Relaxed structures from a DFT study of these cases:
- an O vacancy with added S near the interface of amorphous ZrO2 on amorphous Al2O3
- an O vacancy near the interface of amorphous ZrO2 on amorphous Al2O3

They can include metastable forms and reference structures, such as a clean host or a free molecule. Learned potentials proposed many of the starting structures, and made any amorphous part.

A periodic cell (Al52O157SZr40, charge +6), relaxed in HSE06:
250
Lattice="11 0 0 0 11 0 0 0 23.5601" pbc="T T T"
O 6.603 2.613 0.042
Al 3.506 7.091 0.004
O 0.686 4.496 0.137
Zr 10.941 6.51 0.196
Zr 1.152 9.447 0.27
Zr 4.634 2.191 0.447
O 6.783 7.204 0.433
O 2.357 0.106 0.536
O 9.64 3.004 0.549
O 3.828 5.393 0.582
Zr 8.166 1.676 0.83
O 9.696 7.945 1.113
Zr 7.85 8.811 1.102
Zr 4.406 9.98 1.113
O 1.23 7.673 1.438
O 8.486 10.806 1.426
O 7.43 5.025 1.454
O 4.25 7.744 1.523
O 0.893 1.879 1.625
Zr 5.436 5.76 1.861
O 6.186 9.759 1.884
O 4.304 0.997 2.013
O 5.009 3.604 2.022
Zr 0.03 3.702 2.106
O 10.192 5.608 2.052
O 0.563 9.982 2.214
O 6.975 1.561 2.592
Zr 2.046 0.557 2.733
O 3.189 9.771 2.812
O 1.736 4.276 2.893
Zr 10.682 8.244 2.89
O 8.452 8.961 3.136
Zr 8.421 5.332 3.176
O 6.766 6.694 3.295
Zr 3.05 7.839 3.378
Zr 5.224 2.304 3.527
O 4.04 6.079 3.462
Zr 7.415 10.733 3.457
O 9.567 3.571 3.563
O 1.242 7.141 3.918
O 9.099 0.712 4.124
O 3.356 1.504 4.133
O 7.026 3.887 4.108
O 9.477 6.951 4.274
O 0.982 0.759 4.414
Zr 2.752 4.762 4.441
O 6.026 9.507 4.511
O 4.5 3.787 4.743
Zr 7.54 7.902 4.793
Zr 8.454 2.487 4.895
O 10.94 9.015 4.853
O 6.546 1.383 5.122
O 3.509 8.054 5.441
O 1.739 3.3 5.506
Zr 10.415 10.827 5.457
O 7.572 5.986 5.648
O 8.481 9.685 5.617
Zr 0.107 7.126 5.728
Zr 6.061 4.602 5.849
Zr 2.387 1.377 5.897
O 1.755 5.834 5.969
O 10.043 1.882 6.229
Zr 4.883 9.325 6.196
O 4.205 0.324 6.412
O 10.309 5.303 6.36
O 7.854 3.52 6.579
O 6.565 8.209 6.627
O 1.313 10.865 6.657
O 4.229 5.517 6.788
Zr 0.847 4.137 7.086
Zr 5.906 1.249 7.16
O 5.197 3.106 7.165
O 1.075 8.056 7.338
Zr 8.527 5.374 7.422
Zr 2.91 6.986 7.44
Zr 7.944 9.501 7.543
O 9.174 7.496 7.644
O 10.029 10.415 7.578
O 7.816 0.727 7.701
O 1.909 2.409 7.853
O 6.546 5.246 7.932
O 5.927 10.216 7.91
O 3.753 8.754 8.068
Zr 9.611 1.493 8.165
O 10.248 3.563 8.347
Zr 0.959 9.922 8.344
O 1.599 5.471 8.432
Zr 4.801 4.521 8.541
O 4.948 1.325 9.138
O 3.91 6.235 9.297
O 2.545 10.901 9.313
O 8.886 5.566 9.432
O 0.125 0.8 9.479
O 8.375 9.171 9.521
Zr 4.52 10.214 9.482
Zr 9.665 7.513 9.691
Zr 2.229 1.926 9.794
O 3.377 3.744 9.879
O 8.951 2.143 10.03
O 0.136 8.914 10.002
O 6.152 3.834 10.27
Zr 9.851 3.993 10.278
O 5.718 8.454 10.265
Zr 2.07 5.389 10.375
O 2.112 7.467 10.369
O 0.965 3.618 10.532
O 10.888 5.945 10.946
Zr 4.091 7.474 10.913
O 5.887 10.854 10.995
Zr 5.528 1.797 11.064
Zr 7.323 9.307 11.219
O 3.438 9.341 11.305
Zr 10.198 0.916 11.365
O 3.641 1.567 11.434
S 5.864 4.869 11.392
O 8.666 7.63 11.438
O 1.228 1.449 11.749
O 7.245 5.395 11.71
Zr 1.408 8.998 11.714
O 8.393 10.928 11.792
O 10.141 2.95 12.104
O 3.293 6.089 12.164
Al 0.898 3.176 12.349
O 10.869 10.178 12.317
O 5.415 3.949 12.502
O 6.905 1.987 12.633
Al 10.952 6.185 12.711
Al 7.9 6.756 12.756
Al 2.715 1.232 12.933
O 1.083 7.488 13.018
O 0.911 4.794 13.148
O 7.012 8.304 13.15
Al 8.024 0.797 13.276
O 1.965 10.571 13.429
O 9.356 6.022 13.506
O 2.15 2.819 13.593
O 9.733 0.918 13.714
O 4.192 0.581 13.815
Al 6.726 3.294 13.826
Al 2.765 6.604 13.822
Al 0.206 10.784 14.071
O 7.061 5.039 14.184
O 3.235 8.302 14.259
Al 3.361 10.07 14.439
O 6.98 10.967 14.394
O 8.449 2.998 14.459
Al 8.873 4.693 14.626
O 4.485 6.192 14.575
Al 1.515 4.101 14.841
Al 6.831 9.175 14.764
Al 5.491 0.805 14.963
Al 10.018 2.165 15.053
O 5.725 2.614 15.112
O 0.639 1.271 15.15
O 2.03 5.806 15.28
O 5.093 9.557 15.305
O 10.569 4.073 15.361
Al 5.933 5.685 15.37
Al 4.568 7.807 15.359
O 10.697 9.729 15.375
O 6.516 7.392 15.518
O 8.197 9.136 15.879
O 2.896 10.788 15.986
O 2.177 3.165 16.201
O 8.461 5.457 16.206
Al 1.999 1.341 16.287
O 9.368 1.238 16.392
Al 8.223 7.426 16.426
O 10.011 7.215 16.492
Al 9.225 10.437 16.564
O 5.239 0.828 16.743
Al 0.084 8.606 16.695
Al 10.258 5.385 16.82
Al 5.588 2.586 16.939
O 5.944 5.005 17.013
Al 2.278 6.307 17.049
O 4.156 7.456 17.015
Al 4.221 10.413 17.228
O 1.61 7.998 17.345
O 7.262 2.907 17.477
O 0.735 5.597 17.649
Al 7.665 4.685 17.663
Al 8.41 1.638 17.788
O 10.353 9.837 17.812
O 7.36 7.212 17.928
O 7.936 10.955 17.862
O 2.494 1.505 17.952
Al 2.594 3.361 17.958
O 4.461 3.17 18.109
O 3.154 5.183 18.091
Al 5.578 7.699 18.089
O 9.574 4.41 18.186
O 5.534 9.482 18.16
O 2.975 10.104 18.477
Al 4.843 4.924 18.564
Al 2.108 8.674 18.914
Al 6.931 10.163 19.037
O 1.188 3.553 19.111
O 9.076 2.024 19.327
Al 0.201 5.038 19.317
O 7.588 5.055 19.403
O 5.296 6.552 19.361
Al 2.624 0.546 19.519
Al 10.679 10.419 19.459
Al 7.98 6.906 19.633
O 0.819 0.685 19.797
Al 8.836 3.791 19.846
O 9.701 6.833 19.782
O 7.58 8.772 19.863
O 0.635 8.996 19.85
O 2.994 7.935 20.22
O 6.645 0.43 20.308
O 5.115 4.348 20.301
O 1.075 6.247 20.321
Al 0.938 2.382 20.411
O 2.732 2.078 20.451
O 9.396 10.724 20.596
Al 10.967 7.587 20.673
Al 8.258 1.216 20.752
O 10.323 4.119 20.754
O 3.677 10.68 20.832
Al 3.848 3.271 20.908
O 7.889 2.979 21.141
Al 5.638 5.945 21.091
Al 2.638 6.342 21.124
O 7.216 6.849 21.339
Al 3.9 8.922 21.391
Al 5.243 0.251 21.502
O 2.864 4.58 21.514
Al 7.133 8.599 21.548
O 5.025 2.224 21.731
O 5.586 9.356 21.697
O 4.32 6.901 21.916
Al 6.443 3.3 21.966
O 0.447 2.374 22.133
O 0.024 8.118 22.385
Al 9.474 10.515 22.358
O 8.426 0.915 22.521
O 6.262 4.934 22.501
Al 10.317 3.796 22.584
O 8.306 9.22 22.681
O 9.343 5.449 22.893
O 1.97 6.441 22.853
O 3.145 8.881 23.086
O 0.036 10.904 23.051
O 5.102 0.289 23.283
Al 2.461 4.569 23.265
Al 7.624 5.773 23.296
Al 1.28 1.487 23.464
O 2.783 2.774 23.459

A periodic cell (Al52O157SZr40, charge +6), relaxed in HSE06:
250
Lattice="11 0 0 0 11 0 0 0 23.5601" pbc="T T T"
O 6.601 2.618 0.069
O 0.688 4.507 0.141
Zr 10.951 6.522 0.193
Zr 1.147 9.452 0.284
O 2.348 0.108 0.548
Zr 4.622 2.196 0.453
O 9.643 3.01 0.541
O 6.804 7.205 0.455
O 3.832 5.388 0.573
Zr 8.171 1.68 0.846
O 9.726 7.981 1.093
Zr 7.862 8.821 1.091
Zr 4.399 9.982 1.115
O 8.493 10.811 1.434
O 7.422 5.012 1.473
O 1.253 7.668 1.459
O 4.25 7.737 1.522
O 0.885 1.882 1.636
Zr 5.419 5.744 1.88
O 6.188 9.764 1.871
O 4.299 0.995 2.02
O 4.996 3.595 2.031
Zr 0.022 3.713 2.107
O 10.18 5.624 2.062
O 0.559 9.973 2.229
O 6.976 1.553 2.608
Zr 2.027 0.548 2.746
O 3.183 9.761 2.811
O 1.715 4.264 2.926
Zr 10.669 8.229 2.899
O 8.435 8.939 3.136
Zr 8.406 5.315 3.201
O 6.732 6.658 3.322
Zr 3.014 7.819 3.349
Zr 5.208 2.285 3.534
O 4.004 6.062 3.456
Zr 7.393 10.714 3.458
O 9.551 3.55 3.56
O 1.212 7.118 3.927
O 9.081 0.675 4.144
O 7.009 3.854 4.112
O 3.337 1.483 4.15
O 9.46 6.939 4.279
O 0.964 0.729 4.435
Zr 2.735 4.747 4.476
O 6.013 9.476 4.509
O 4.487 3.775 4.732
Zr 7.522 7.878 4.804
Zr 8.435 2.455 4.892
O 10.92 8.998 4.861
O 6.528 1.337 5.121
O 3.478 8.023 5.433
O 1.727 3.276 5.539
Zr 10.391 10.799 5.484
O 7.584 5.941 5.636
Zr 0.087 7.101 5.727
O 8.464 9.641 5.652
Zr 6.043 4.585 5.843
Zr 2.357 1.34 5.913
O 1.714 5.807 5.983
Zr 4.86 9.282 6.185
O 10.015 1.863 6.251
O 4.174 0.277 6.421
O 10.277 5.281 6.358
O 7.814 3.471 6.581
O 6.541 8.161 6.627
O 1.27 10.835 6.689
O 4.177 5.469 6.771
O 5.155 3.056 7.138
Zr 0.79 4.097 7.108
Zr 5.887 1.207 7.159
O 1.049 8.024 7.341
Zr 8.509 5.298 7.428
Zr 2.877 6.95 7.44
Zr 7.922 9.447 7.576
O 9.985 10.383 7.603
O 7.788 0.701 7.743
O 9.132 7.469 7.706
O 1.835 2.365 7.868
O 6.498 5.227 7.898
O 5.909 10.172 7.898
O 3.737 8.703 8.067
Zr 9.58 1.477 8.194
O 10.153 3.564 8.375
O 1.575 5.429 8.437
Zr 0.886 9.87 8.365
Zr 4.76 4.463 8.516
O 4.895 1.254 9.129
O 3.903 6.173 9.306
O 2.482 10.842 9.327
O 8.812 5.524 9.421
O 0.089 0.762 9.502
Zr 4.476 10.177 9.455
O 8.334 9.13 9.583
Zr 9.548 7.441 9.746
Zr 2.177 1.878 9.798
O 3.343 3.696 9.858
O 6.219 3.595 10.048
O 0.062 8.853 10.036
O 8.94 2.084 10.082
O 5.667 8.432 10.234
Zr 9.737 3.972 10.371
Zr 2.06 5.338 10.368
O 2.082 7.426 10.354
O 0.918 3.605 10.541
Zr 4.051 7.457 10.884
O 10.805 5.955 10.971
O 5.837 10.799 11.006
Zr 5.497 1.733 11.06
S 6.436 4.632 11.179
Zr 7.239 9.245 11.249
O 3.408 9.324 11.291
Zr 10.17 0.894 11.395
O 3.61 1.553 11.418
O 8.301 7.369 11.408
O 7.86 4.399 11.645
Zr 1.393 9.001 11.688
O 1.215 1.422 11.755
O 8.367 10.845 11.797
O 10.16 2.892 12.166
O 3.355 6.061 12.15
Al 0.904 3.157 12.347
O 5.609 3.97 12.29
O 10.857 10.159 12.357
O 6.842 1.883 12.695
Al 0.002 6.209 12.714
Al 2.705 1.227 12.928
Al 7.891 6.832 13.021
O 1.154 7.489 12.999
O 0.923 4.792 13.127
Al 7.98 0.685 13.272
O 7.061 8.424 13.277
O 1.975 10.578 13.435
O 2.175 2.829 13.577
Al 6.84 3.401 13.646
O 9.463 6.194 13.597
O 9.664 0.896 13.737
O 4.213 0.609 13.791
Al 2.821 6.62 13.802
O 7.131 5.315 13.969
Al 0.208 10.796 14.081
O 3.283 8.321 14.243
O 8.476 3.15 14.396
Al 3.384 10.098 14.446
O 6.946 0.012 14.486
Al 8.983 4.795 14.609
O 4.517 6.206 14.578
Al 1.538 4.135 14.825
Al 5.522 1.044 14.857
Al 6.791 9.256 14.889
Al 9.988 2.199 15.004
O 5.789 2.846 15.015
O 0.619 1.322 15.107
Al 5.988 5.715 15.327
O 2.058 5.838 15.264
O 10.595 4.145 15.364
Al 4.558 7.808 15.395
O 5.042 9.565 15.423
O 10.695 9.762 15.398
O 6.509 7.433 15.569
O 8.196 9.179 15.947
O 2.884 10.856 15.957
O 2.181 3.205 16.187
O 8.437 5.501 16.167
Al 1.986 1.387 16.262
O 9.362 1.303 16.377
O 10.011 7.25 16.529
Al 8.231 7.468 16.462
O 5.237 0.98 16.622
Al 9.239 10.495 16.581
Al 0.087 8.643 16.721
Al 10.275 5.427 16.829
Al 5.612 2.747 16.871
O 5.951 5.001 16.967
Al 2.298 6.342 17.05
O 4.145 7.439 17.043
Al 4.29 10.483 17.126
O 1.624 8.039 17.336
O 7.284 2.97 17.458
Al 7.68 4.744 17.668
O 0.75 5.634 17.654
Al 8.414 1.698 17.784
O 10.365 9.888 17.826
O 7.952 0.017 17.871
O 2.471 1.543 17.931
O 7.366 7.196 17.946
Al 2.596 3.387 17.953
O 4.466 3.211 18.083
O 3.145 5.206 18.105
Al 5.583 7.736 18.094
O 5.58 9.528 18.116
O 9.566 4.469 18.177
O 3.055 10.145 18.427
Al 4.835 4.958 18.559
Al 2.166 8.727 18.887
Al 6.951 10.204 19.032
O 1.182 3.575 19.11
O 9.077 2.072 19.329
Al 0.217 5.069 19.325
O 7.591 5.08 19.419
O 5.301 6.577 19.355
Al 2.661 0.571 19.479
Al 10.709 10.448 19.471
Al 7.999 6.931 19.648
O 0.86 0.7 19.801
O 9.721 6.881 19.787
O 7.593 8.806 19.849
O 0.68 9.027 19.834
Al 8.84 3.827 19.859
O 3.02 7.962 20.207
O 6.659 0.457 20.316
O 5.121 4.379 20.287
O 1.097 6.272 20.32
O 2.773 2.106 20.412
Al 0.981 2.393 20.406
O 9.422 10.762 20.602
Al 0.005 7.623 20.663
Al 8.273 1.245 20.757
O 10.322 4.176 20.759
O 3.684 10.702 20.822
Al 3.875 3.297 20.9
Al 5.659 5.961 21.084
Al 2.66 6.358 21.116
O 7.917 3.004 21.17
O 7.217 6.884 21.33
Al 3.903 8.949 21.391
Al 5.248 0.272 21.501
O 2.869 4.588 21.508
Al 7.141 8.631 21.533
O 5.042 2.251 21.74
O 5.592 9.378 21.695
O 4.33 6.906 21.912
Al 6.469 3.307 22
O 0.457 2.392 22.12
O 0.053 8.139 22.382
Al 9.48 10.538 22.363
O 8.42 0.928 22.53
O 6.285 4.95 22.498
Al 10.319 3.811 22.578
O 8.316 9.237 22.672
O 1.978 6.448 22.849
O 9.347 5.466 22.911
O 3.151 8.889 23.087
O 0.038 10.924 23.065
O 5.083 0.3 23.282
Al 2.461 4.574 23.255
Al 7.633 5.769 23.334
Al 1.266 1.492 23.47
O 2.773 2.776 23.46
Al 3.517 7.092 23.557

A periodic cell (Al52O157SZr40, charge +5, net moment 1 μB), relaxed in HSE06:
250
Lattice="11 0 0 0 11 0 0 0 23.5601" pbc="T T T"
Al 3.491 7.092 0.021
O 6.591 2.619 0.066
O 0.675 4.496 0.153
Zr 10.947 6.517 0.215
Zr 1.121 9.445 0.32
O 6.832 7.199 0.445
Zr 4.62 2.191 0.468
O 2.329 0.107 0.55
O 9.623 3.011 0.554
O 3.817 5.39 0.589
Zr 8.154 1.683 0.865
O 9.767 8.018 1.099
Zr 7.878 8.813 1.098
Zr 4.41 9.975 1.124
O 8.494 10.815 1.423
O 7.41 5.01 1.51
O 1.272 7.645 1.468
O 4.268 7.74 1.521
O 0.869 1.891 1.639
Zr 5.413 5.757 1.896
O 6.203 9.76 1.861
O 4.309 0.99 2.021
O 4.984 3.603 2.038
Zr 10.999 3.72 2.128
O 10.17 5.647 2.081
O 0.571 9.953 2.257
O 6.967 1.559 2.63
Zr 2.034 0.558 2.735
O 3.19 9.775 2.803
O 1.699 4.291 2.909
Zr 10.685 8.177 2.941
O 8.447 8.938 3.13
Zr 8.385 5.329 3.264
O 6.724 6.698 3.324
Zr 3.022 7.842 3.377
O 4.014 6.077 3.459
Zr 7.41 10.71 3.47
Zr 5.204 2.319 3.562
O 9.519 3.563 3.562
O 1.241 7.117 3.962
O 9.084 0.722 4.1
O 3.325 1.522 4.117
O 6.968 3.878 4.131
O 9.464 6.954 4.29
O 0.961 0.758 4.407
Zr 2.718 4.792 4.46
O 6.013 9.493 4.49
O 4.459 3.798 4.767
Zr 7.54 7.894 4.809
Zr 8.393 2.474 4.902
O 10.908 8.989 4.893
O 6.496 1.382 5.17
O 3.503 8.094 5.397
Zr 10.395 10.832 5.435
O 1.73 3.301 5.504
O 7.624 5.935 5.59
O 8.435 9.737 5.572
Zr 0.07 7.121 5.846
Zr 2.359 1.376 5.893
Zr 6.003 4.66 5.898
O 1.766 5.834 6.021
O 9.996 1.861 6.218
Zr 4.863 9.342 6.171
O 10.342 5.191 6.255
O 4.169 0.339 6.363
O 7.829 3.488 6.597
O 6.587 8.234 6.628
O 1.272 10.878 6.66
O 4.306 5.622 6.766
Zr 0.878 4.125 7.105
Zr 5.812 1.305 7.208
O 5.155 3.178 7.218
Zr 8.595 5.285 7.39
O 1.124 8.075 7.356
Zr 2.972 6.935 7.473
O 9.407 7.351 7.52
Zr 7.88 9.627 7.502
O 9.957 10.422 7.549
O 7.752 0.776 7.745
O 1.893 2.373 7.849
O 6.617 5.36 7.887
O 5.884 10.261 7.879
O 3.808 8.732 8.042
Zr 9.584 1.506 8.16
O 10.223 3.586 8.317
Zr 0.899 9.916 8.337
O 1.585 5.497 8.45
Zr 5.049 4.487 8.76
O 4.557 1.23 9.064
O 8.886 5.546 9.427
O 3.966 6.204 9.364
O 8.344 9.04 9.389
O 2.43 10.756 9.426
O 0.065 0.744 9.451
Zr 4.457 10.172 9.472
Zr 9.715 7.458 9.619
Zr 2.367 1.883 9.77
O 6.247 3.32 9.857
O 3.402 3.751 9.878
O 9.001 2.152 10.043
O 0.125 8.875 9.992
Zr 9.879 3.989 10.277
O 5.725 8.412 10.307
Zr 2.119 5.358 10.363
O 2.158 7.479 10.378
O 0.996 3.6 10.505
O 6.005 10.887 10.74
O 10.904 5.929 10.934
Zr 5.607 1.852 10.963
Zr 4.1 7.471 10.984
Zr 7.355 9.324 11.119
Zr 10.238 0.921 11.34
O 8.79 7.712 11.411
O 3.485 9.341 11.381
O 3.704 1.611 11.457
O 1.279 1.44 11.707
S 5.774 5.219 11.669
O 7.25 5.55 11.729
Zr 1.425 9.021 11.672
O 8.417 10.934 11.75
O 10.18 2.945 12.109
O 3.253 6.038 12.186
Al 0.938 3.167 12.32
O 10.884 10.178 12.305
O 5.449 3.986 12.451
O 6.882 1.972 12.635
Al 10.98 6.186 12.692
Al 8.02 6.888 12.72
Al 2.755 1.233 12.912
O 1.098 7.5 13.001
O 0.915 4.785 13.148
O 7.08 8.373 13.112
Al 8.033 0.786 13.24
O 1.97 10.576 13.427
O 9.376 6.04 13.509
O 2.157 2.807 13.592
O 9.735 0.9 13.714
O 4.196 0.564 13.829
Al 6.738 3.253 13.842
Al 2.741 6.607 13.827
Al 0.215 10.777 14.059
O 7.05 4.973 14.208
O 3.237 8.294 14.269
O 8.469 2.984 14.447
Al 3.36 10.064 14.433
O 7.007 10.976 14.393
Al 8.866 4.691 14.612
O 4.489 6.186 14.57
Al 6.857 9.186 14.737
Al 1.51 4.091 14.831
Al 5.501 0.774 14.965
Al 10.023 2.153 15.039
O 0.642 1.264 15.15
O 5.722 2.587 15.118
O 2.022 5.802 15.284
Al 4.59 7.807 15.342
O 5.12 9.551 15.272
O 10.569 4.077 15.36
Al 5.941 5.676 15.362
O 10.705 9.728 15.377
O 6.547 7.38 15.466
O 8.202 9.141 15.88
O 2.896 10.769 15.992
O 2.176 3.161 16.199
O 8.462 5.456 16.201
Al 2.004 1.334 16.279
O 9.382 1.245 16.398
Al 8.219 7.428 16.417
O 10.009 7.217 16.495
Al 9.229 10.444 16.56
Al 0.082 8.608 16.701
O 5.234 0.813 16.751
Al 10.256 5.378 16.811
Al 5.583 2.569 16.939
O 5.944 5.015 17.014
Al 2.267 6.303 17.046
O 4.173 7.473 17
Al 4.201 10.417 17.249
O 1.607 7.995 17.356
O 7.258 2.905 17.467
O 0.728 5.594 17.648
Al 7.661 4.679 17.653
Al 8.416 1.647 17.786
O 10.351 9.845 17.816
O 2.502 1.5 17.948
O 7.346 7.233 17.918
O 7.933 10.967 17.856
Al 2.595 3.359 17.955
O 4.464 3.173 18.107
O 3.153 5.183 18.08
Al 5.569 7.712 18.096
O 9.572 4.407 18.184
O 5.52 9.495 18.174
O 2.955 10.101 18.492
Al 4.843 4.931 18.563
Al 2.092 8.67 18.93
Al 6.926 10.181 19.034
O 1.185 3.553 19.109
O 9.062 2.038 19.332
Al 0.197 5.039 19.315
O 7.581 5.062 19.387
O 5.277 6.56 19.358
Al 2.617 0.55 19.527
Al 10.669 10.426 19.468
Al 7.974 6.92 19.621
O 0.815 0.692 19.8
O 9.696 6.831 19.779
Al 8.828 3.804 19.85
O 7.596 8.8 19.852
O 0.617 8.997 19.857
O 2.982 7.942 20.239
O 6.637 0.444 20.309
O 5.103 4.364 20.306
O 1.077 6.248 20.313
O 2.732 2.087 20.449
Al 0.936 2.39 20.419
O 9.395 10.753 20.609
Al 10.96 7.581 20.68
Al 8.247 1.232 20.762
O 10.319 4.126 20.758
O 3.668 10.688 20.839
Al 3.847 3.279 20.918
O 7.88 2.995 21.146
Al 5.638 5.958 21.099
Al 2.632 6.343 21.137
O 7.193 6.872 21.296
Al 3.887 8.929 21.411
Al 5.236 0.257 21.509
O 2.85 4.577 21.524
Al 7.133 8.611 21.535
O 5.025 2.237 21.741
O 5.581 9.362 21.691
O 4.312 6.9 21.928
Al 6.444 3.305 21.994
O 0.439 2.377 22.139
O 0.031 8.101 22.387
Al 9.458 10.541 22.373
O 8.404 0.936 22.534
O 6.283 4.947 22.509
Al 10.311 3.802 22.597
O 8.306 9.23 22.669
O 9.34 5.447 22.916
O 1.961 6.434 22.858
O 3.131 8.882 23.101
O 0.018 10.906 23.072
O 5.081 0.293 23.284
Al 2.451 4.566 23.279
Al 7.635 5.731 23.379
Al 1.257 1.489 23.482
O 2.769 2.77 23.47
